Q: What does r²SCAN + transition-state theory with r²SCAN vibrations give for MoSi<sub>2</sub> (space group #139) (Si-rich by 0.2 at.%) (remark: this method missed its lab check on diffusion in compounds; a lower path may exist; may not be converged with the cell's size)?
A: The activation energy for net-transport (non-tracer) diffusion of Mo in the basal plane at 300 °C is 4.42 eV, the common logarithm of the basal-plane net-transport diffusivity (not the tracer value) of molybdenum in cm²/s at 100 °C is -63.6, the common logarithm of the basal-plane net-transport diffusivity (not the tracer value) of molybdenum in cm²/s at 300 °C is -42.7, the common logarithm of the basal-plane net-transport diffusivity (not the tracer value) of molybdenum in cm²/s at 400 °C is -36.9, the pre-exponential factor of the net-transport (non-tracer) diffusion coefficient of Mo in the basal plane is 0.0002 cm²/s and the activation volume for net-transport (non-tracer) diffusion of Mo in the basal plane is -0.20 atomic volumes.